Crystal	Case	Theory	Remark	Mean size of the quadrupole coupling C_Q of ⁶⁷Zn (over all) [MHz]	Mean size of the quadrupole coupling C_Q of ⁶⁷Zn (over the 14 bonded to 4 O) [MHz]	Mean size of the quadrupole coupling C_Q of ⁶⁷Zn (over the 9 bonded to 5 O) [MHz]
amorphous InGaZnO4	24 Zn atoms, defect-free, quenched sample 3	LAK on r2SCAN geometries	such values missed their lab check; a learned potential made the glass	22.4	20.0	22.6